Simulation summary

At the vdW-DF-cx level, Sn₂GeSiO₈ [I-4] shows a mean electron effective mass of 0.20 m_e. According to GLLB-SC, ScGaO3 [R32] (at 16 GPa) has a mean electron effective mass of 0.48 m_e. At the GGA-PBEsol level, ordered Sn₀.₇₅Ge₀.₂₅O₂ [Immm] (+0.5% equibiaxial strain in (100)) shows a mean electron effective mass of 0.18 m_e. According to r²SCAN, anatase (titanium(IV) oxide) has a mean electron effective mass of 0.62 m_e. Experiment gives it an electron mass of 1 m_e (anatase, approximate).